formula  space group  case  functional  remark  result
reaction IrCl(CO)3(g) + 1/2 H2(g) → Ir(s) + 3 CO(g) + HCl(g)  -  -  RPBE//rev-vdW-DF2  this method missed its lab check, putting depositions too far uphill  reaction energy (electronic) 2.04 eV; reaction Gibbs energy at 200 °C with all gaseous species at partial pressures of 1 bar 0.26 eV; reaction Gibbs energy at 300 °C with all gaseous species at partial pressures of 1 bar -0.08 eV; reaction Gibbs energy at 400 °C with all gaseous species at partial pressures of 1 bar -0.42 eV
the reaction CF2* → CF* + F* on Rh(211)  -  -  rev-vdW-DF2  this method missed its lab check  forward activation barrier from the adsorbed reactant 0.61 eV
Si(111), with one H on each top Si atom, then modified (added H: 10.4 per nm²)  -  recoil ejection of SiH2 from the surface, entire SiH<sub>2</sub> fragment knocked perpendicularly away from the surface, initially held by 2 Si–Si bonds with its Si atom 1.48 Å lower than the highest atom, lateral cell area 1.15 nm², 0 K  HSE06 on r2SCAN geometries  the same calculation in r2SCAN missed its lab check on differences between elements' cohesive energies  energy required to fully detach neutral SiH<sub>2</sub> without re-optimisation of either fragment 5.37 eV
amorphous multicomponent oxide with In, Ga and Zn cations in a mole ratio of 1:1:2  -  Zn atom (bonded to 4 O at 1.89 to 2.10 Å), quenched, defect-free, sample ID 6  r²SCAN  such values missed their lab check; a learned potential made the glass  ⁶⁷Zn quadrupole coupling constant (C_Q) 26.0 MHz; η (EFG) 0.60
amorphous multicomponent oxide with In, Ga and Zn cations in a mole ratio of 5:1:6  -  O atom (bonded to 1 In and 2 Zn; 2.74 Å from the defect) at an O vacancy holding one H (charge +1; as H on metal; the missing O was bonded to 4 In; nearest metals In at 1.9 Å, In at 2.3 Å, In at 2.3 Å, In at 2.4 Å and In at 3.8 Å)  r²SCAN  such values missed their lab check; a learned potential made the glass  ¹⁷O quadrupole coupling C_Q (eQV_zz/h) -5.43 MHz; η (EFG) 0.47
uncovered (110) face of molybdenum  -  F atom (bonded to 3 Mo of the surface; one of 3 alike) of the adsorbed product of the step WF4* → WF3* + F* (earlier: WF6 dissociates at its bond to F, then the fragment gives F to the face), 0.89 nm⁻² coverage  PBEsol ΔSCF on r2SCAN+rVV10 geometries  its lab check passed, but had no case like this; the product may have lower forms  Fermi-referenced F 1s XPS binding energy calibrated to a single measured peak 684.67 eV
S⁻ production by DEA to gas-phase WS<sub>3</sub> with WS<sub>2</sub> as the neutral fragment  -  -  CCSD(T)//ωB97X-D3(BJ)  not checked against measurements; some of this molecule's thresholds have a large triples correction; a ground state's spin is unsure  thermochemical onset at 0 K 2.79 eV
gas-phase dissociation Mo(tBu)F5⁻ → MoF5 + tBu⁻  -  -  ωB97M-V//ωB97X-D3(BJ)  not checked against measurements  ΔE of dissociation at 0 K 4.53 eV
amorphous InZnO_x (In/Zn = 2/1)  -  Zn atom (bonded to 4 O; 3.94 Å from the defect) at an O vacancy holding one H (charge -1; as H on metal; the missing O was bonded to 3 In and 1 Zn; nearest metals Zn at 1.8 Å, In at 1.8 Å, In at 2.2 Å, Zn at 2.9 Å and In at 3.2 Å)  HSE06 on r2SCAN geometries  such values missed their lab check; a learned potential made the glass; it may ionize in a larger cell; metals trap two of the electrons, and in HSE06 such forms are almost never as stable as charge +1  ⁶⁷Zn quadrupole coupling constant (C_Q) -15.8 MHz
TiC  Fm-3m  interstitial Ni  optB86b-vdW on r2SCAN geometries  not checked against measurements  Ni defect formation energy (reference: elemental bulk Ni) 5.04 eV
amorphous InGaZnO4  -  Ga atom (bonded to 5 O; 3.88 Å from the defect) at an O vacancy (charge 0; the missing O was bonded to 3 In and 1 Zn; nearest metals In at 1.3 Å, In at 2.1 Å, Zn at 2.2 Å, In at 2.9 Å and Ga at 3.0 Å)  r²SCAN  such values missed their lab check; a learned potential made the glass  C_Q(⁷¹Ga) -22.8 MHz; η (EFG) 0.55
the reaction CH2* → CH* + H* on Al/Co-terminated CoAl(110)  -  -  rev-vdW-DF2  this method missed its lab check  forward activation barrier from the adsorbed reactant 0.05 eV